WC gives NiCoSrBaO5 (space group Pmmm) a formation energy of -1.97 eV per atom.
PBEsol predicts that YSc2In2N5 (space group I4mm) has a formation energy of -1.09 eV per atom.